First-principles data

1. rhombohedral InSbTe$_{2}$ (R3m, #160), electrons in the conduction band: HSE06 + SOC peak τ-scaled power factor σS²/τ at 300 K 20 ×10¹⁰ W/(m K² s), peak τ-scaled power factor σS²/τ at 600 K 69 ×10¹⁰ W/(m K² s), peak τ-scaled power factor σS²/τ at 900 K 130 ×10¹⁰ W/(m K² s)
2. RbGe3TaO9 (P-6c2): r²SCAN position of the strongest Raman peak 461 cm⁻¹, area fraction of the most intense Raman line in per cent 27, scattering efficiency of the most intense Raman band 89 ×10⁻⁹ per cm per sr, Raman efficiency (total) 330 ×10⁻⁹ per cm per sr, average electronic contribution to the dielectric constant 3.02
3. monoclinic ZnGeN$_{2}$ (P2$_{1}$/c, #14): r²SCAN average longitudinal optical (LO) phonon energy 77 meV
4. CuMg2O3 (C2/m): r²SCAN phonon free energy at 50 K 67 meV atom⁻¹, phonon free energy at 100 K 66 meV atom⁻¹, phonon free energy at 200 K 59 meV atom⁻¹, phonon free energy at 298 K 46 meV atom⁻¹, phonon free energy at 600 K -32 meV atom⁻¹, phonon free energy at 1000 K -191 meV atom⁻¹
5. Ba4In2O7 (Cmcm): r2SCAN+rVV10 (remark: has imaginary modes; without LO-TO splitting) highest phonon wavenumber at q = 0 (without LO–TO splitting) 686 cm⁻¹
6. c-Zr$_{3}$N$_{4}$, electrons in the conduction band: r2SCAN + SOC (remark: The undoped crystal's own electrons and holes change the coefficient by 10 μV/K or more up to 10¹⁸ per cm³ at 900 K, and the second set's often at heavier doping and lower temperature too. Those values hang on the gap, and on giving electrons and holes the same relaxation time. r2SCAN usually makes a gap too narrow. HSE06 gives these bands a gap of 1.53 eV) Seebeck coefficient α for a doping density of 1e+18/cm³ at 600 K -531 μV/K, Seebeck coefficient α for a doping density of 1e+19/cm³ at 600 K -335 μV/K, Seebeck coefficient α for a doping density of 1e+20/cm³ at 600 K -154 μV/K, Seebeck coefficient α for a doping density of 1e+21/cm³ at 600 K -46 μV/K
7. ErPdSb (F-43m), at 600 K: r²SCAN cubic anharmonicity of the forces at classical thermal amplitudes as a percentage of the harmonic term 23, percentage contribution of four-phonon processes to the scattering of heat-carrying phonons 12, wave-like tunneling share of κ$_{L}$ in percent 2
8. wurtzite-stannite Cu$_{2}$MgSiS$_{4}$: r²SCAN maximum longitudinal piezoelectric modulus e 0.37 C/m2, largest longitudinal piezoelectric charge coefficient 4.0 pC/N, highest shear-mode piezoelectric charge coefficient 5.7 pC/N, unsigned hydrostatic piezo coefficient d$_{h}$ 0.2 pC/N, maximum longitudinal g coefficient 52.4 mV m/N, largest electromechanical coupling k_t² 1.2 %
9. orthorhombic ordered Mg$_{0.5}$Cd$_{0.5}$Te$_{0.5}$Se$_{0.5}$ (I2$_{1}$2$_{1}$2$_{1}$, #24), hole carriers: r2SCAN + SOC Seebeck coefficient α for a doping density of 1e+18/cm³ at 300 K 452 μV/K, Seebeck coefficient α for a doping density of 1e+19/cm³ at 300 K 267 μV/K, Seebeck coefficient α for a doping density of 1e+20/cm³ at 300 K 140 μV/K, Seebeck coefficient α for a doping density of 1e+21/cm³ at 300 K 65 μV/K
10. Ag2ZnSiSe4 (I-4): r²SCAN (remark: without LO-TO splitting) highest phonon wavenumber at q = 0 (without LO–TO splitting) 395 cm⁻¹
11. cubic Ba$_{2}$CrSbO$_{6}$ (Fm$\bar{3}$m, #225), at 300 K: r2SCAN+U median heat-carrier MFP 69 nm, median v$_{g}$ (heat carriers) 3.4 km/s, median heat-carrier lifetime 15 ps
12. PdF4 (Fdd2): r²SCAN 11 component of the elastic stiffness tensor in Voigt notation 74.6 GPa, 12 component of the elastic stiffness tensor in Voigt notation 51.1 GPa, 13 component of the elastic stiffness tensor in Voigt notation 22.1 GPa, 22 component of the elastic stiffness tensor in Voigt notation 96.0 GPa, 23 component of the elastic stiffness tensor in Voigt notation 32.4 GPa, 33 component of the elastic stiffness tensor in Voigt notation 35.4 GPa
13. monoclinic LaYO$_{3}$ (P2$_{1}$/m, #11), electrons in the conduction band: r2SCAN + SOC Seebeck coefficient α for a doping density of 1e+18/cm³ at 600 K -530 μV/K, Seebeck coefficient α for a doping density of 1e+19/cm³ at 600 K -334 μV/K, Seebeck coefficient α for a doping density of 1e+20/cm³ at 600 K -152 μV/K, Seebeck coefficient α for a doping density of 1e+21/cm³ at 600 K -40 μV/K
14. monoclinic P (Pm, #6): r2SCAN+rVV10 closest P–P contact distance 2.20 Å
15. CrSbTe (P213): r²SCAN one-dimensional rms displacement of Cr atoms at 0 K 0.043 Å, one-dimensional rms displacement of Sb atoms at 0 K 0.037 Å, one-dimensional rms displacement of Te atoms at 0 K 0.036 Å
16. MgCoTeO6 (P-31c): r2SCAN+U net spin moment 0.00 μ_B/atom